Computed values

Task: estimate the EV93 result for Sr3NiN2O (P4/mmm) (+1.5% biaxial strain in the (001) plane, other dimensions held).
Answer: net magnetic moment μ 0.00 μB/atom

Q: What does hybrid DFT (HSE06) give for cubic Al3Pu?
A: The net magnetic moment μ is 0.00 μB/atom.

Task: estimate the DFT (r2SCAN) result for Hf3FeRh2 (P4/mmm) (-1.2% biaxial strain in the (001) plane) (remark: doubtful).
Answer: net magnetic moment μ 0.21 μB/atom

Task: estimate the DFT-PBEsol result for C6Cs2KN6Ru (Fm-3m, cubic).
Answer: net magnetic moment μ 0.06 μB/atom

Task: estimate the DFT (LDA) result for Co8Ir (I4/mmm, tetragonal).
Answer: net magnetic moment μ 1.31 μB/atom

Q: What does rVV10 give for Se10Sn3V2 (P-3m1, trigonal)?
A: The net magnetic moment μ is 0.15 μB/atom.

Q: What does DFT (r2SCAN) give for NbO4Ti (I-4m2, tetragonal) (under +2.25% shear between [100] and [001])?
A: The net magnetic moment μ is 0.13 μB/atom.

Task: estimate the DFT (LDA) result for HfS3SeV (Pm, monoclinic).
Answer: net magnetic moment μ 0.17 μB/atom